First-principles data

| formula | space group | system | theory | remark | result |
|---|---|---|---|---|---|
| Y2AsBr3 | P4/mmm | Sn substituting for As, 1 in 4 | DFT (PBEsol) | - | density of states within about 0.4 eV of the Fermi level 0.191 states/eV per atom |
| Hf2Se3Te | P3m1 | S_Se center (site 1 of 3), 1 in 12 | rev-vdW-DF2 | - | density of states within about 0.4 eV of the Fermi level 0.355 states/eV per atom |
| beta-TiCl3 | P63/mcm | Zr substituting for Ti, 25% Zr | DFT (PBE) | doubtful | density of states within about 0.4 eV of the Fermi level 0.449 states/eV per atom |
| TiTa7Al2C6 | P3m1 | N_C center (site 2 of 6), 16.7% N | WC | - | density of states within about 0.4 eV of the Fermi level 0.355 states/eV per atom |
| C49 hafnium digermanide | - | - | DFT (PBE) | - | density of states within about 0.4 eV of the Fermi level 0.286 states/eV per atom |
| HfZrTaN3 | I4mm | - | DFT (PBEsol) | - | density of states within about 0.4 eV of the Fermi level 0.334 states/eV per atom |
| YRu3AlSi | P-6m2 | Sc_Y center, 1 in 6 | DFT (PBEsol) | - | density of states within about 0.4 eV of the Fermi level 0.925 states/eV per atom |
| SnSi5Ge3C3 | Cm | - | DFT (PBEsol) | - | density of states within about 0.4 eV of the Fermi level 0.106 states/eV per atom; energy of mixing from SnSi5Ge6 and SnSi5C6 in the Cm structure 283.8 meV/atom |
| CoCu | P4/mmm | - | revTPSS | - | density of states within about 0.4 eV of the Fermi level 0.847 states/eV per atom; spin polarisation near the Fermi level -63.43 %; largest spin moment on one atom 1.784 μB |
| NaTiWO4 | - | sheet | DFT (r2SCAN) | - | density of states within about 0.4 eV of the Fermi level 0.360 states/eV per atom; largest spin moment on one atom 0.375 μB |
| HfZr3Ti2N6 | P-3m1 | neutral V_Ti center, 48-atom cell | RPBE | - | density of states within about 0.4 eV of the Fermi level 0.319 states/eV per atom |
| Ti2CN | P4/mmm | - | LAK | - | density of states within about 0.4 eV of the Fermi level 0.282 states/eV per atom |
| Hf2Ti3CN4 | R3m | - | DFT (PBE) | - | density of states within about 0.4 eV of the Fermi level 0.351 states/eV per atom |
| SiSn | P3m1 | P_Si center (next to 1 Si and 3 Sn), 1 in 12 | WC | - | density of states within about 0.4 eV of the Fermi level 0.236 states/eV per atom |
| β-LiAl | Fd-3m | - | optB88-vdW | - | density of states within about 0.4 eV of the Fermi level 0.155 states/eV per atom |
| Ag3AsO4 | P-43n | neutral Xe interstitial, 32-atom cell | DFT (r2SCAN) | - | density of states within about 0.4 eV of the Fermi level 0.080 states/eV per atom |